Simulation summary

* IGZO [P2/m], Pt substituting for Ga (PtGa), Ga and Zn ordered in rows, charge +2, spin 1/2, about C1 symmetry, nucleus: Zn with 4 O at 1.94 to 2.10 Å, 3.51 Å from the atom with the most spin: DD-PBE0 on HSE06 geometries quadrupole coupling constant of ⁶⁷Zn 27.4 MHz, atomic spin population (Voronoi partitioning) 0.009 electrons